[DFT-r2SCAN] Mn impurity at the Σ7 (321)[-111] symmetric tilt grain boundary of face-centered cubic Rh, area per solute atom of 0.81 nm² (remark: not checked against measurements; the host has moments that may be an artifact): segregation energy to the free surface, referenced to a substitutional solute in bulk Rh, most favourable site on either fracture surface (negative favours segregation) = -0.57 eV